We ran ωB97M-V/C-PCM//B3LYP-D4 on the HF-promoted aqueous hydrolysis of the Si-Si bond of SiH$_2$(SiH$_3$)-SiH$_3$ (Si cluster model) (3 further explicit waters, etchant at 1 mol/L, direct path with no adduct) (remark: this method missed its lab check) and found that its Gibbs free energy barrier at 25 °C (largest rise from the reactants or any preceding minimum) is 147.2 kJ mol⁻¹ and its log10 of the Eyring rate constant per bond (s⁻¹) at 25 °C and 1 M etchant is -13.0.

We ran r²SCAN-D4/SMD//B3LYP-D4 on Si-Si bond cleavage by aqueous HF$_2$⁻ at SiH$_2$-SiH$_2$ in the SiH$_2$(SiH$_2$)$_3$ ring cluster model of amorphous silicon (3 further explicit waters, etchant at 1 mol/L, associative path) (remark: this method missed its lab check) and found that its Gibbs free energy barrier at 25 °C (largest rise from the reactants or any preceding minimum) is 58.2 kJ mol⁻¹ and its log10 of the Eyring rate constant per bond (s⁻¹) at 25 °C and 1 M etchant is 2.6.

We ran PBE0-D3(BJ)/SMD//B3LYP-D4 on rupture of the Si–O bond of Si(OH)$_2$F-OSi(OH)$_3$ (a molecular model of SiO$_2$) by H$_2$PO$_4$⁻-assisted water attack in aqueous medium (3 further explicit waters, etchant at 1 mol/L, an alternative to the lowest path found, associative path) (remark: this method missed its lab check) and found that its Gibbs free energy barrier at 25 °C (largest rise from the reactants or any preceding minimum) is 66.6 kJ mol⁻¹.

We ran PBE0-D3(BJ)/SMD//B3LYP-D4 on water-induced Ge–Si bond scission in aqueous Ge(SiH$_3$)(OH)$_2$-SiH$_3$ (a molecular model of SiGe) (3 further explicit waters, in pure water, an alternative to the lowest path found, direct path with no adduct) (remark: this method missed its lab check; ωB97M-V's barriers for Ge and SiGe are far above those from measured etch rates) and found that its Gibbs free energy barrier at 25 °C (largest rise from the reactants or any preceding minimum) is 154.2 kJ mol⁻¹.